Simulation summary

compound	space group	method	remark	electron effective mass [electron masses]
CaC4Se4	I41/amd, no. 141	PBEsol	doubtful	0.56
Ba2SnPb3O6	P1, no. 1	r2SCAN	-	0.70
BaTaNbO6	Cm, no. 8	mTASK	-	1.35
Ba3OS2	P-3m1, no. 164	mBEEF	-	0.50
ZnGaSbTe	R3m	r2SCAN	-	0.06
TiSnS4	P3m1	LDA	-	0.83
Sc2In3AlN6	C2/m, no. 12	LDA	-	0.22
ZnMoO4	C2/c, no. 15	PBEsol	-	1.68
Al6AsN5	P31m, no. 157	PBEsol	-	0.26
Tl2TeCl2Br4	I4/m, no. 87	PBEsol	-	0.57
HgMg2SSe2	P3m1, no. 156	MS-B86bl	-	0.12
BaHfP2O8	P-3m1	r2SCAN	-	0.75
Mg2Ge4Te2SSe3	Cm, no. 8	TM	-	0.27
Al4GaPAs4	R3m, no. 160	PBEsol	-	0.33
Cd2GeS4	I-42m, no. 121	r²SCAN+rVV10	-	0.24
Ca3ZnO4	I4/mmm, no. 139	r2SCAN	-	0.39
SrGe5Te6	C2/m, no. 12	PBEsol	doubtful	0.11
Na2ZrF6	P-62m, no. 189	TASK	doubtful	2.78
Ga3Al2BAs6	P3m1, no. 156	MS2	-	0.12
Pb4SnS4Se	R-3m, no. 166	GAM	doubtful	0.19
Rb2OsO2F4	C2/m, no. 12	r²SCAN-L	-	4.95
CaPtH2	R-3m, no. 166	r2SCAN	-	0.24
AgPbSeI	R3m, no. 160	PBEsol	-	0.29
HgSc4As4S	R3m, no. 160	PBEsol	-	0.36